{"compound": "Pr2TeO6", "space_group": "P212121, orthorhombic", "method": "DFT (r2SCAN)", "elastic shear modulus [GPa]": 55, "Young's modulus [GPa]": 143}
{"compound": "RbCu2TaTe4", "space_group": "Ama2", "method": "r2SCAN+rVV10", "elastic shear modulus [GPa]": 9, "Young's modulus [GPa]": 25}
{"compound": "Rb3CuO2", "space_group": "P21/c, monoclinic", "method": "DFT (r2SCAN)", "elastic shear modulus [GPa]": 10, "Young's modulus [GPa]": 28}
{"compound": "LiGd", "space_group": "P4/nmm, tetragonal", "method": "DFT (r2SCAN)", "elastic shear modulus [GPa]": 15, "Young's modulus [GPa]": 39}
{"compound": "Zr3AlC2 MAX phase", "space_group": "P63/mmc, hexagonal", "method": "DFT (r2SCAN)", "elastic shear modulus [GPa]": 112, "Young's modulus [GPa]": 270}
{"compound": "Ba16Zr3Ti12ReO48", "space_group": "R3m, rhombohedral", "method": "DFT (r2SCAN)", "elastic shear modulus [GPa]": 88, "Young's modulus [GPa]": 217}
{"compound": "Nb5Cu", "space_group": "P4/mmm, tetragonal", "method": "DFT (r2SCAN)", "elastic shear modulus [GPa]": 35, "Young's modulus [GPa]": 99}
{"compound": "chalcopyrite zinc silicon phosphide", "method": "DFT (r2SCAN)", "elastic shear modulus [GPa]": 60, "Young's modulus [GPa]": 148}